AsH3 adsorbed on bare α-quartz SiO2(0001), closed by siloxane bridges, coverage 0.70 per nm², intact; RPBE-D3//r2SCAN+rVV10 (remark: not checked against measurements); adsorbate binding energy Eb (more negative = stronger binding): -0.22 eV
amorphous Ga-Zn oxide (Ga:Zn = 2:1), Ga atom (neighbours O at 1.86, 1.87, 1.94, 1.95 and 2.21 Å; nearest metal Ga at 2.73 Å; 2.01 Å from the defect) at an O vacancy holding one H (charge 0; as H on metal; the missing O was bonded to 2 Ga and 1 Zn; nearest metals Ga at 1.9 Å, Ga at 2.0 Å, Zn at 2.1 Å, Ga at 2.6 Å and Zn at 3.1 Å); LAK on r2SCAN geometries (remark: a learned potential made the glass; this form is never the stable one in HSE06); spin-up minus spin-down s-electron count in the atomic PAW sphere: 0.005 electrons; p spin population ρp inside the atom's PAW sphere: 0.004 electrons; d spin density integrated over the atom's PAW sphere: 0.001 electrons